Calculated properties

| Crystal | Symmetry | System | Theory | Remark | Result |
|---|---|---|---|---|---|
| gas-phase reaction AlH2(nPr) → AlH + C3H8 | - | - | transition-state theory on PBE0-D3(BJ) | not checked against measurements | log10 of the high-pressure-limit rate constant in s⁻¹ at 200 °C -13.0; log10 of the high-pressure-limit rate constant in s⁻¹ at 300 °C -8.6; log10 of the high-pressure-limit rate constant in s⁻¹ at 400 °C -5.4 |
| single Si vacancy at the mixed Si/Zr-terminated ZrSi(001) surface (CrB type) | - | ideal cut | PBEsol + transition-state theory with r2SCAN vibrations | the same calculation in r2SCAN missed its lab check on pure metals' adatoms; may depend on the cell's size; this ideal face wouldn't be stable in equilibrium | log10 D of the defect itself, not weighted by its concentration, in cm²/s at 300 °C across [100] -26.2; log10 of the mass-transfer surface diffusivity δs·Ds in cm^3/s across [100] at 100 °C, stoichiometric composition -70.9; log10 of the mass-transfer surface diffusivity δs·Ds in cm^3/s across [100] at 300 °C, stoichiometric composition -48.8; log10 of the mass-transfer surface diffusivity δs·Ds in cm^3/s across [100] at 400 °C, stoichiometric composition -42.7 |
| Cu | Fm-3m | under a constant hydrostatic tension of 2 GPa, in tension along [100], other stresses relaxed, stress and strain counted from the hydrostatic state | RPBE | past the first instability in r2SCAN | Cauchy stress at 27.5% tensile strain 18.6 GPa; Cauchy stress at 30% tensile strain 19.2 GPa; Cauchy stress at 32.5% tensile strain 19.5 GPa; Cauchy stress at 35% tensile strain 19.6 GPa; Cauchy stress at 37.5% tensile strain 19.5 GPa; Cauchy stress at 40% tensile strain 19.2 GPa |
| the aqueous cleavage of the Si-O bond of SiF3-OSiH3 (a cluster model of SiO2) by water (helped by H2PO4⁻) | - | 3 further explicit waters, etchant at 1 mol/L, associative path | ωB97M-V/SMD//B3LYP-D4 | this method missed its lab check; in ωB97M-V/SMD it lies below a neighboring minimum, so is no barrier from that side | Gibbs free energy of TS2 (2 H transfers) relative to the separated reactants at 25 °C 1.5 kJ mol⁻¹; Gibbs free energy of TS3 (H transfer) relative to the separated reactants at 25 °C 10.5 kJ mol⁻¹ |
| amorphous WO3 with an OH density of 4.1 nm⁻², as a model of native W oxide | - | reaction O-H* + Ru(EtCp)2 → O-Ru(EtCp)* + EtCpH (Ru(EtCp)2 = bis(ethylcyclopentadienyl)ruthenium) at a full inhibitor layer of butylphosphonic acid (bound by BuPO3H2 + OH* → PC4H10O3* + H2O; 1.4 per nm²), less one molecule per cell,, 1.46 nm² cell, gas at 10 Pa | transition-state theory on optB88-vdW//r2SCAN+rVV10 | not checked against measurements; from a constrained structure, not a true saddle; one patch of a glass that a learned potential made; the separated products may be too high; with estimated vibrations | log10 of the net turnover frequency in s⁻¹ at 150 °C, neglecting competing reactions -2.7; log10 of the net turnover frequency in s⁻¹ at 250 °C, neglecting competing reactions 1.4; log10 of the net turnover frequency in s⁻¹ at 350 °C, neglecting competing reactions 2.3 |
| Pd3Si-terminated Fe2P-type Pd2Si(0001) / 2.8 O atoms per nm² / Pd3Si2-terminated Fe2P-type Pd2Si(0001) junction | - | listed from the bottom up, close-packed rows parallel, the two leads aligned | GGA-PBEsol | the same calculation in r2SCAN missed its lab check; an idealized interface; the parted faces rebuild; a lower structure may exist | work of separation at the weakest cut 2.76 J/m² |
| hydroxylated monoclinic ZrO2(-111), with 4.5 bridging OH per nm² | - | reaction O-Zr(NMe2)3* + H2O → O-Zr(NMe2)2(OH)* + HNMe2 (co-reactant's ligand exchange; following O-H* + Zr(NMe2)4 → O-Zr(NMe2)3* + HNMe2; the grafted Zr is bonded to two O of the surface), 1.33 nm² cell | rev-vdW-DF2//r2SCAN+rVV10 | r2SCAN+rVV10 missed its lab check on barriers; a higher saddle may lie on the way; the barrier may be largely the molecule's release from another site | barrier height referenced to the adsorbed state 1.16 eV; apparent activation energy (TS relative to the separated reactants) 0.06 eV; reverse barrier height with respect to the products in their adsorbed state 0.87 eV |
| o-hafnium dioxide | Pca2_1 | interstitial hydrogen atom, charge 0, spin 1/2, about C1 symmetry, nucleus: Hf with 7 O at 2.03 to 2.27 Å, 4.66 Å from the atom with the most spin | HSE06 | this charge is never the stable one; the electron may be partly the host's own | N↑ − N↓ in the atom's Voronoi cell 0.006 electrons; Ns↑ − Ns↓ in the atom's PAW sphere 0.001 electrons; Nd↑ − Nd↓ in the atom's PAW sphere 0.006 electrons |
| gas-phase dissociative ionization e⁻ + CH2NHMe → NHMe + CH2⁺ + 2 e⁻ | - | parent molecule: methylaminomethyl radical | CCSD(T)//ωB97X-D3(BJ) | not checked against measurements | thermodynamic threshold energy at 0 K 14.53 eV |
| densified a-SiO2 | - | one H2O molecule, at one cell's bottleneck, in a ring of 6 Si and 6 O atoms, centred 2.13 Å from the nearest atom of the undisturbed glass, closest contact H to O 1.92 Å | r2SCAN on r2SCAN+rVV10 geometries | not checked against measurements; the glass is a bond-switching model | ETS − E_gas for permeation (TS: highest point of the easiest path through the glass, gas: free-gas reference state) 1.37 eV; energy barrier for diffusion along the easiest path through the glass (highest point minus lowest-energy site) 1.53 eV |
| substitutional Ti at the Al site in an amorphous Al2O3 stack between TiN(001) electrodes | - | 2.0 Å from the electrode's outer plane at interface 1, at a site bonded to 4 O, 8.6×10¹³ per cm² | r²SCAN | one site in one model; the defect moves or rebonds away from this site; includes a wider rearrangement of the stack; not checked against measurements | formation energy at the electrode's Fermi level (against hcp Ti and fcc Al) 0.35 eV |
| 4H-carborundum | - | fluorine–fluorine complex (F_i–F_i), 4H polytype, charge -1, spin 1/2, about Cs symmetry, nucleus: C with 4 Si at 1.85 to 1.89 Å, 2.65 Å from the atom with the most spin, mean of 2 alike | DD-PBE0 on HSE06 geometries | this charge is never the stable one | carbon-13 contact hyperfine coupling 27.0 MHz; ¹³C anisotropic hyperfine parameter b (A∥ = a + 2b) 3.72 MHz; N↑ − N↓ in the atom's Voronoi cell 0.037 electrons |
| the reaction Mo(NH2)I2* → Mo(NH2)I* + I* on Mo/N-terminated β-Mo2N(001) | - | - | RPBE//rev-vdW-DF2 | the program warned about an electronic state | forward activation barrier from the adsorbed reactant 0.12 eV |
| clean amorphous InGaZnO4 | - | C atom (bonded to H and 2 C; one of 6 alike) of intact adsorbed MgCp2, coverage 0.86 per nm² | r2SCAN+rVV10 | one small patch, and a learned potential made the glass; partly dissociated, with a bond stretched by over 18%; at best metastable, as a reacted form is lower | r(C-H) 1.08 Å; shortest C-C bond distance 1.41 Å; largest bonded C–C distance 1.42 Å; z − z(top heavy atom of the adsorbate-free surface) 1.5 Å |
| an isolated pair of neutral Cr and Ga atoms | - | lowest electronic state found, head-on collision, by centre-of-mass energy | scalar-relativistic PBE0 | not checked against measurements | distance of closest approach at 1000 eV 0.530 Å; distance of closest approach at 3000 eV 0.374 Å |
| Ga2O3 in the amorphous state | - | O atom (bonded to 3 Ga at 1.83 to 1.95 Å) (the higher in coupling of 2 such), defect-free, quenched sample 1 | r²SCAN | such values missed their lab check; a learned potential made the glass | ¹⁷O C_Q 4.41 MHz; EFG asymmetry parameter η 0.70 |
| dissociative electron attachment to gas-phase SnH2 yielding H⁻ and SnH | - | - | ωB97M-V//ωB97X-D3(BJ) | not checked against measurements | thermodynamic threshold energy at 0 K 1.82 eV |
| H2O* dissociation to OH* + H* on O/Mo(110) with 8.0 O atoms/nm² | - | 1.12 nm² cell | r2SCAN+rVV10//rev-vdW-DF2 | not checked against measurements | reaction energy with each species adsorbed separately -0.96 eV |
| gaseous Mo(iPrCp)2⁺ | - | cation of: bis(isopropylcyclopentadienyl)molybdenum | ωB97M-V//ωB97X-D3(BJ) | - | GS spin multiplicity 4 |
| interstitial Co in amorphous Si3N4 | - | mean over cells' lowest sites | PBEsol on r2SCAN geometries | not checked against measurements; a learned potential made the glass; the guest binds to a flaw of the glass in some cells | transition level ε(+2/+1) measured from the VBM 0.52 eV |
| S substituting for Al at the Σ5 (210)[001] symmetric tilt grain boundary in L12 Al3Sc | - | 2.68 solute atoms per nm² | r²SCAN | the solute changed the boundary's structure | closest S-Al approach 2.27 Å; closest S-Sc approach 2.72 Å; Bader charge of the S solute -1.79 e; normal expansion relative to the clean grain boundary 0.04 Å |
| hexagonal tantalum disilicide | - | r2SCAN structure | r2SCAN+SOC + Boltzmann transport with a constant mean free path | not checked against measurements | three-axis average of the transverse orbital MR at a field-mean free path product of 100 T nm 0.69 %; three-axis average of the transverse orbital MR at a field-mean free path product of 1000 T nm 28 %; longitudinal orbital magnetoresistance Δρ/ρ at Bℓ = 100 T nm, averaged over three axes 0.45 %; longitudinal orbital magnetoresistance Δρ/ρ at Bℓ = 1000 T nm, averaged over three axes 17 % |
| bare NiSi(010), in the setting Pnma, whose b is the shortest axis | - | N atom (bonded to 2 H and N, and to Si of the surface) of intact adsorbed N2H4, coverage 0.89 per nm² | PBEsol ΔSCF on r2SCAN+rVV10 geometries | not checked against measurements; the thin slab distorts; the surface is metastable, as it has a lower form; at best metastable, as a reacted form is lower | N 1s core-level shift relative to N bonded to 2 H and one N in gas-phase N2H4 after adding the work function of the adsorbate-free surface 0.19 eV |
| gaseous tetrakis(trifluorophosphine)nickel (Ni(PF3)4) | - | Ni atom (bonded to 4 P), isolated molecule | HSE06 ΔSCF on r2SCAN+rVV10 geometries | its lab check passed, but lacked some of these elements; its calibration, in a metal, may not carry over; less sure for a transition metal in a compound | Ni 2p3/2 binding energy (referenced to the vacuum level, calibrated to one measured line) 862.26 eV |
| gas-phase reaction Ir(iPr-amd)(C2H4)2 + NH3 → Ir(NH2)(C2H4)2 + HiPr-amd | - | iPr-amd: N,N'-diisopropylacetamidinato | r2SCAN-D4//PBE0-D3(BJ) | not checked against measurements | reaction enthalpy ΔHr at T = 298 K 128.1 kJ mol⁻¹ |
| amorphous phase of In-Ga-Zn-O with 5:1:6 cation stoichiometry | - | Ga atom (neighbours O at 1.85, 1.86 and 1.91 Å; H at 1.58 Å; nearest metal In at 2.99 Å; 1.58 Å from the defect) at an O vacancy holding two H (charge +1; as one H on metal and a hydroxyl; the missing O was bonded to 2 In and 1 Ga; nearest metals Ga at 1.9 Å, In at 2.4 Å, In at 2.5 Å, Zn at 3.2 Å and Zn at 3.7 Å) | LAK on r2SCAN geometries | not checked against measurements; a learned potential made the glass; the isotropic part lacks core polarization; this form is never the stable one in HSE06 | ⁶⁹Ga isotropic hyperfine coupling constant 239 MHz; principal hyperfine parameter Aii(⁶⁹Ga), smallest by absolute value 229 MHz; gallium-69 principal hyperfine parameter A of intermediate magnitude 229 MHz; ⁶⁹Ga hyperfine principal value (largest in magnitude) 260 MHz |
| bare (0001) surface of α-Al2O3 | - | surface Al atom (bonded to 5 O; 1.5 Å below the adsorbate-free surface's top heavy atom) beside reacted SiMe3(OMe) (split into C3H9OSi (on Al and O) and CH3 (on Al)), coverage 0.73 per nm² | HSE06 ΔSCF on r2SCAN+rVV10 geometries | its lab check passed, but had no case like this; its calibration, in a metal, may not carry over; other products may be lower | Al 2p3/2 core ionization energy (relative to the vacuum level of the surface with no adsorbate, calibrated using one experimental peak) 78.82 eV |
| reaction cyclo[CH2CH2CH2CHCHCH]* → chd* + H* on Si-terminated tetragonal WSi2(112) | - | chd: 1,3-cyclohexadiene | harmonic transition-state theory on rev-vdW-DF2 | this method missed its lab check on barriers; the barrier may be too low, as DFT didn't follow the whole path | lg(k_fwd/s⁻¹) at 200 °C 5.6; lg(k_fwd/s⁻¹) at 300 °C 6.8; lg(k_fwd/s⁻¹) at 400 °C 7.6; log10 of the reverse rate constant in s⁻¹ at 300 °C, per site at unit coverages 2.8 |
| gaseous Rh(acac)(cod) | - | 10 Pa in 100 Pa of N2, acac: acetylacetonate, cod: 1,5-cyclooctadiene | unimolecular rate theory on ωB97M(2)//PBE0-D3(BJ) | the same calculation in ωB97M-V missed its lab check on main-group rates; faster routes may be missing | lg(k_upper / s⁻¹) at 100 °C, one-step unimolecular decomposition, sum over channels -22.4; lg(k_upper / s⁻¹) at 200 °C, one-step unimolecular decomposition, sum over channels -13.1; lg(k_upper / s⁻¹) at 300 °C, one-step unimolecular decomposition, sum over channels -7.0; lg(k_upper / s⁻¹) at 400 °C, one-step unimolecular decomposition, sum over channels -2.7; T(k_tot,upper = 0.01 s⁻¹) for one-step unimolecular decomposition 420 °C |
| polar Pca2₁ ZrO2 containing Gd on 6.25% of cation sites together with compensating O-site vacancies on 1.56% of O sites | - | (111) film at 0% biaxial strain, one quasi-random Zr30Gd2O63 cell | LDA | not checked against measurements | cell length a 5.211 Å; b 5.042 Å; c-axis lattice constant 5.085 Å |
| pair of neutral Sb and Tl atoms in vacuum | - | lowest electronic state found, relative to the separate atoms | scalar-relativistic CCSD(T) | not checked against measurements; lacks spin-orbit coupling, which matters here | energy relative to the separated atoms at R = 2 Å 3.787 eV; energy relative to the separated atoms at R = 2.2 Å 0.958 eV; energy relative to the separated atoms at R = 2.4 Å -0.435 eV; energy relative to the separated atoms at R = 2.6 Å -1.017 eV |
| clean Si(001)-(2×1) with one subsurface Sb atom just below the reaction site | - | reaction SiH2Cl2(g) → SiHCl2* + H* (dissociative adsorption) at the two atoms of one dimer (bare Si and bare Si), 2.36 nm² cell | r2SCAN+rVV10 | - | new Si-Si bond length in the product 2.32 Å; product-state bond length of the newly formed H–Si bond 1.49 Å |